Calculations on L12 PbPt3 with DFT (r2SCAN) yield an imaginary dielectric function ε2 (interband only) at 0.5 eV of 10, an imaginary dielectric function ε2 (interband only) at 0.75 eV of 14, an imaginary dielectric function ε2 (interband only) at 1 eV of 22, an imaginary dielectric function ε2 (interband only) at 1.25 eV of 30, an imaginary dielectric function ε2 (interband only) at 1.5 eV of 25 and an imaginary dielectric function ε2 (interband only) at 2 eV of 38.
With DFT (r2SCAN), we obtain for In2MnO8Sb (space group Cmmm) a mean atomic spin moment of manganese including its induced spin density of 2 Bohr magnetons.
Calculations on MnNiSb2 (space group P-3m1) with DFT (r2SCAN) yield a width of the hyperbolic frequency range of 0.00 eV and a mean interband ε″ (800–2500 nm) of 42.
Calculations on Al3PRu4 (space group Pmmm) with DFT (r2SCAN) yield an unscreened Drude ħω_p of 5.83 eV, a lowest principal unscreened plasma frequency of 5.12 eV, an energy of the lowest-lying plasmon of 1.58 eV, a transparency window width above the plasmon energy of 0.00 eV, an absorptance averaged over the solar spectrum in the opaque limit of 45 % and a visible light transmittance of a 10 nm film of 39 %.